{"formula": "amorphous InGaZnO4", "case": "Zn atom (bonded to 5 O; 2.67 Å from the defect) at interstitial H (charge +1; as a hydroxyl; nearest metals Ga at 2.4 Å, Ga at 2.7 Å, Zn at 2.7 Å, Ga at 2.8 Å and Ga at 3.2 Å)", "xc": "r2SCAN meta-GGA", "remark": "such values missed their lab check; a learned potential made the glass; includes a lasting rearrangement of the glass", "QCC C_Q for Zn-67 [MHz]": -11.0, "electric-field-gradient (EFG) asymmetry η": 0.25}